Calculations on the reaction AlH2(acac)* → AlH(acac)* + H* on Ru(0001) (acac: acetylacetonate) with harmonic transition-state theory on r2SCAN+rVV10//rev-vdW-DF2 (remark: the same calculation in rev-vdW-DF2 missed its lab check on barriers) yield a log10 of the forward rate coefficient in s⁻¹ at 200 °C of 12.8, a log10 of the forward rate coefficient in s⁻¹ at 300 °C of 12.9, a log10 of the forward rate coefficient in s⁻¹ at 400 °C of 13.0, a log10 of the reverse rate constant in s⁻¹ at 300 °C, per site at unit coverages of 13.1 and a log10 γ at 300 °C, γ = reaction probability per gas-surface collision of 0.0.
Calculations on MoH_ads + H_ads -> Mo_ads + H₂_ads on Mo₅Si₃(110) (Si-terminated) with harmonic transition-state theory on optB88-vdW//rev-vdW-DF2 (remark: the same calculation in rev-vdW-DF2 missed its lab check on barriers; only an estimate, as no saddle converged) yield a lg(kf/s⁻¹) at 200 °C, site-normalised, unit coverages of 2.5, a lg(kf/s⁻¹) at 300 °C, site-normalised, unit coverages of 4.4, a lg(kf/s⁻¹) at 400 °C, site-normalised, unit coverages of 5.8 and a log10 of the reverse rate constant in s⁻¹ at 300 °C, per site at unit coverages of 10.0.
Calculations on the reaction cyclo[CH2CH2CH2CH2CH2CH2CH2CH]* → cyclo[CH2CH2CH2CH2CH2CH2CHCH]* + H* on Rh(211) with harmonic transition-state theory on RPBE//rev-vdW-DF2 yield a log10 of the forward rate coefficient in s⁻¹ at 200 °C of 12.5, a log10 of the forward rate coefficient in s⁻¹ at 300 °C of 12.5, a log10 of the forward rate coefficient in s⁻¹ at 400 °C of 12.6 and a log10 of the reverse rate constant in s⁻¹ at 300 °C, per site at unit coverages of 4.5.
Calculations on the step in which adsorbed Mo(CH₂CHCH₂)₄ and adsorbed O react to give adsorbed Mo(CH₂CHCH₂)₃(CH₂CHCH) and adsorbed OH on Mo(110) with harmonic transition-state theory on optB88-vdW//rev-vdW-DF2 (remark: the same calculation in rev-vdW-DF2 missed its lab check on barriers) yield a lg(kf/s⁻¹) at 200 °C, site-normalised, unit coverages of -1.4, a lg(kf/s⁻¹) at 300 °C, site-normalised, unit coverages of 0.9, a lg(kf/s⁻¹) at 400 °C, site-normalised, unit coverages of 2.6 and a log10 of the reverse rate constant in s⁻¹ at 300 °C, per site at unit coverages of -24.6.
With harmonic transition-state theory on r2SCAN+rVV10//rev-vdW-DF2, we obtain for the reaction Ti(N(CH3)2)Cl* → Ti(N(CH3)2)* + Cl* on N/Ti-terminated TiN(100) (remark: the same calculation in rev-vdW-DF2 missed its lab check on barriers) a log10 of the forward rate coefficient in s⁻¹ at 200 °C of -5.3, a log10 of the forward rate coefficient in s⁻¹ at 300 °C of -2.2, a log10 of the forward rate coefficient in s⁻¹ at 400 °C of 0.1 and a log10 of the reverse rate constant in s⁻¹ at 300 °C, per site at unit coverages of 10.2.
With harmonic transition-state theory on rev-vdW-DF2, we obtain for Pt–PF₃ bond cleavage in adsorbed Pt(PF₃) to give adsorbed fragments on Si-terminated PtSi(011) (lattice constants b < a < c) (remark: this method missed its lab check on barriers) a log10 of the forward rate coefficient in s⁻¹ at 200 °C of -2.6, a log10 of the forward rate coefficient in s⁻¹ at 300 °C of 0.3, a log10 of the forward rate coefficient in s⁻¹ at 400 °C of 2.3 and a log10 of the reverse rate constant in s⁻¹ at 300 °C, per site at unit coverages of 12.9.
With harmonic transition-state theory on r2SCAN+rVV10//rev-vdW-DF2, we obtain for bond scission in CHC* yielding C2* + H* on Si-terminated TiSi(210) (axes chosen so that b < c < a) (remark: the same calculation in rev-vdW-DF2 missed its lab check on barriers) a log10 of the forward rate coefficient in s⁻¹ at 200 °C of 1.7, a log10 of the forward rate coefficient in s⁻¹ at 300 °C of 3.7, a log10 of the forward rate coefficient in s⁻¹ at 400 °C of 5.1 and a log10 of the reverse rate constant in s⁻¹ at 300 °C, per site at unit coverages of 7.1.
Calculations on SiI₂(ads) → SiI(ads) + I(ads) on Si-terminated CoSi₂(111) with harmonic transition-state theory on rev-vdW-DF2 (remark: this method missed its lab check on barriers) yield a log10 of the forward rate coefficient in s⁻¹ at 200 °C of 10.9, a log10 of the forward rate coefficient in s⁻¹ at 300 °C of 11.2, a log10 of the forward rate coefficient in s⁻¹ at 400 °C of 11.4, a log10 of the reverse rate constant in s⁻¹ at 300 °C, per site at unit coverages of 7.7 and a log10 γ at 300 °C, γ = reaction probability per gas-surface collision of 0.0.
Calculations on the elementary step Ta(CH₃)Cl* + * → TaCl* + CH₃* on Al-terminated Al₃Ta(110) with harmonic transition-state theory on optB88-vdW//rev-vdW-DF2 (remark: the same calculation in rev-vdW-DF2 missed its lab check on barriers; the saddle has no imaginary mode on a rigid slab) yield a log10 of the forward rate coefficient in s⁻¹ at 200 °C of 4.5, a log10 of the forward rate coefficient in s⁻¹ at 300 °C of 5.9, a log10 of the forward rate coefficient in s⁻¹ at 400 °C of 6.9 and a log10 of the reverse rate constant in s⁻¹ at 300 °C, per site at unit coverages of 8.3.
Calculations on BBB(a) → B2(a) + B(a) on the Al-terminated (001) face of θ-CuAl₂ with harmonic transition-state theory on r2SCAN+rVV10//rev-vdW-DF2 (remark: the same calculation in rev-vdW-DF2 missed its lab check on barriers; the saddle has no imaginary mode on a rigid slab) yield a log10 of the forward rate coefficient in s⁻¹ at 200 °C of 4.2, a log10 of the forward rate coefficient in s⁻¹ at 300 °C of 5.8, a log10 of the forward rate coefficient in s⁻¹ at 400 °C of 6.8 and a log10 of the reverse rate constant in s⁻¹ at 300 °C, per site at unit coverages of 8.3.
With harmonic transition-state theory on RPBE//rev-vdW-DF2, we obtain for the reaction SiHBr2* → SiBr2* + H* on Si-terminated hexagonal MoSi2(10-11) (remark: the surface itself rearranges; no saddle, as the path falls straight to the products) a log10 of the forward rate coefficient in s⁻¹ at 200 °C of 13.0, a log10 of the forward rate coefficient in s⁻¹ at 300 °C of 13.1 and a log10 of the forward rate coefficient in s⁻¹ at 400 °C of 13.1.
With harmonic transition-state theory on optB88-vdW//rev-vdW-DF2, we obtain for the surface reaction SiN_ads → N_ads + Si_ads on the mixed Co–Si termination of CoSi(100) (remark: the same calculation in rev-vdW-DF2 missed its lab check on barriers; the saddle has no imaginary mode on a rigid slab) a log10 of the forward rate coefficient in s⁻¹ at 200 °C of 3.1, a log10 of the forward rate coefficient in s⁻¹ at 300 °C of 4.8, a log10 of the forward rate coefficient in s⁻¹ at 400 °C of 6.0 and a log10 of the reverse rate constant in s⁻¹ at 300 °C, per site at unit coverages of 9.1.
With harmonic transition-state theory on optB88-vdW//rev-vdW-DF2, we obtain for the reaction CH2NCH2* → CH2NCH* + H* on Mo/N-terminated β-Mo2N(001) (remark: the same calculation in rev-vdW-DF2 missed its lab check on barriers; the program warned about an electronic state) a log10 of the forward rate coefficient in s⁻¹ at 200 °C of 9.0, a log10 of the forward rate coefficient in s⁻¹ at 300 °C of 9.8, a log10 of the forward rate coefficient in s⁻¹ at 400 °C of 10.3 and a log10 of the reverse rate constant in s⁻¹ at 300 °C, per site at unit coverages of 7.3.
Calculations on CH* → C* + H* on Al/Rh-terminated RhAl(110) with harmonic transition-state theory on rev-vdW-DF2 (remark: this method missed its lab check on barriers) yield a log10 of the forward rate coefficient in s⁻¹ at 200 °C of -0.8, a log10 of the forward rate coefficient in s⁻¹ at 300 °C of 1.6, a log10 of the forward rate coefficient in s⁻¹ at 400 °C of 3.4 and a log10 of the reverse rate constant in s⁻¹ at 300 °C, per site at unit coverages of 5.7.
With harmonic transition-state theory on optB88-vdW//rev-vdW-DF2, we obtain for the dissociation of adsorbed CH₃N(CH₃)CH₂C(CH₃)O into adsorbed CH₃N(CH₃)CH₂C(CH₂)O and H on Cu(111) (remark: the same calculation in rev-vdW-DF2 missed its lab check on barriers) a log10 of the forward rate coefficient in s⁻¹ at 200 °C of 3.3, a log10 of the forward rate coefficient in s⁻¹ at 300 °C of 4.8, a log10 of the forward rate coefficient in s⁻¹ at 400 °C of 5.9, a log10 of the reverse rate constant in s⁻¹ at 300 °C, per site at unit coverages of 8.0 and a log10 γ at 300 °C, γ = reaction probability per gas-surface collision of -4.9.
Calculations on cyclo[CH₂CH₂CH₂CH₂CH]* → cyclo[CH₂CH₂CH₂CHCH]* + H* on Ir(211) with harmonic transition-state theory on r2SCAN+rVV10//rev-vdW-DF2 (remark: the same calculation in rev-vdW-DF2 missed its lab check on barriers) yield a log10 of the forward rate coefficient in s⁻¹ at 200 °C of 13.0, a log10 of the forward rate coefficient in s⁻¹ at 300 °C of 13.1, a log10 of the forward rate coefficient in s⁻¹ at 400 °C of 13.1 and a log10 of the reverse rate constant in s⁻¹ at 300 °C, per site at unit coverages of 4.2.
Calculations on the reaction Al(CH3CH(CH2)CH3)2* + TiCl4* → Al(CH3CH(CH2)CH3)2Cl* + TiCl3* on Al-terminated Al3Ti(110) with harmonic transition-state theory on optB88-vdW//rev-vdW-DF2 (remark: the same calculation in rev-vdW-DF2 missed its lab check on barriers; further bonds break past the saddle) yield a lg(kf/s⁻¹) at 200 °C, site-normalised, unit coverages of 6.1, a lg(kf/s⁻¹) at 300 °C, site-normalised, unit coverages of 7.2, a lg(kf/s⁻¹) at 400 °C, site-normalised, unit coverages of 7.9 and a log10 of the reverse rate constant in s⁻¹ at 300 °C, per site at unit coverages of 9.9.
With harmonic transition-state theory on rev-vdW-DF2, we obtain for the conversion of adsorbed AlCl₃ and adsorbed NiCl₂ into adsorbed AlCl₄ and adsorbed NiCl on Al/Ni-terminated NiAl(110) (remark: this method missed its lab check on barriers; only an estimate, as no saddle converged; further bonds break past the saddle) a lg(kf/s⁻¹) at 200 °C, site-normalised, unit coverages of 7.0, a lg(kf/s⁻¹) at 300 °C, site-normalised, unit coverages of 8.1, a lg(kf/s⁻¹) at 400 °C, site-normalised, unit coverages of 8.9 and a log10 of the reverse rate constant in s⁻¹ at 300 °C, per site at unit coverages of 13.1.
Calculations on the reaction AlH2(Cp)* → AlH2* + (Cp)* on Al/Co-terminated CoAl(110) with harmonic transition-state theory on RPBE//rev-vdW-DF2 (remark: the program warned about an electronic state) yield a log10 of the forward rate coefficient in s⁻¹ at 200 °C of 8.4, a log10 of the forward rate coefficient in s⁻¹ at 300 °C of 9.3, a log10 of the forward rate coefficient in s⁻¹ at 400 °C of 9.9, a log10 of the reverse rate constant in s⁻¹ at 300 °C, per site at unit coverages of 9.9 and a log10 γ at 300 °C, γ = reaction probability per gas-surface collision of 0.0.
Calculations on Al(CH₃)₂ClI(ads) → Al(CH₃)₂Cl(ads) + I(ads) on Al-terminated γ-TiAl(110) with harmonic transition-state theory on optB88-vdW//rev-vdW-DF2 (remark: the same calculation in rev-vdW-DF2 missed its lab check on barriers) yield a log10 of the forward rate coefficient in s⁻¹ at 200 °C of 6.5, a log10 of the forward rate coefficient in s⁻¹ at 300 °C of 7.5, a log10 of the forward rate coefficient in s⁻¹ at 400 °C of 8.3 and a log10 of the reverse rate constant in s⁻¹ at 300 °C, per site at unit coverages of 7.4.
Calculations on the loss of iodine from SiI₂N(C(CH₃)(NCH₃))(CH₃)* to yield SiIN(C(CH₃)(NCH₃))(CH₃)* and I* on the Si-terminated (011) facet of IrSi (Miller indices for a unit cell with b < a < c) with harmonic transition-state theory on rev-vdW-DF2 (remark: this method missed its lab check on barriers; no saddle, as the path falls straight to the products) yield a log10 of the forward rate coefficient in s⁻¹ at 200 °C of 11.2, a log10 of the forward rate coefficient in s⁻¹ at 300 °C of 11.3, a log10 of the forward rate coefficient in s⁻¹ at 400 °C of 11.4 and a log10 of the reverse rate constant in s⁻¹ at 300 °C, per site at unit coverages of 4.6.
With harmonic transition-state theory on RPBE//rev-vdW-DF2, we obtain for the dissociation step *CHCCHCHCCHO → *CHCCHCHC + *HCO on the (110) facet of W a log10 of the forward rate coefficient in s⁻¹ at 200 °C of 5.0, a log10 of the forward rate coefficient in s⁻¹ at 300 °C of 6.4, a log10 of the forward rate coefficient in s⁻¹ at 400 °C of 7.5 and a log10 of the reverse rate constant in s⁻¹ at 300 °C, per site at unit coverages of 1.4.
Calculations on the step in which adsorbed CH₃NC(CH₃)(O)NCH₃ and adsorbed O react to give adsorbed CH₃NC(CH₃)(O)NCH₂ and adsorbed OH on Co(0001) with harmonic transition-state theory on r2SCAN+rVV10//rev-vdW-DF2 (remark: the same calculation in rev-vdW-DF2 missed its lab check on barriers) yield a lg(kf/s⁻¹) at 200 °C, site-normalised, unit coverages of 2.5, a lg(kf/s⁻¹) at 300 °C, site-normalised, unit coverages of 4.4, a lg(kf/s⁻¹) at 400 °C, site-normalised, unit coverages of 5.7 and a log10 of the reverse rate constant in s⁻¹ at 300 °C, per site at unit coverages of 2.1.
Calculations on Ta(NH₂)I₄* → Ta(NH₂)I₃* + I* on the N-terminated ε-TaN(101̄1) surface with harmonic transition-state theory on optB88-vdW//rev-vdW-DF2 (remark: the same calculation in rev-vdW-DF2 missed its lab check on barriers; the barrier may be far too high, as the path may not begin at the reactant's lowest pose) yield a log10 of the forward rate coefficient in s⁻¹ at 200 °C of 5.3, a log10 of the forward rate coefficient in s⁻¹ at 300 °C of 6.5, a log10 of the forward rate coefficient in s⁻¹ at 400 °C of 7.3 and a log10 of the reverse rate constant in s⁻¹ at 300 °C, per site at unit coverages of -4.8.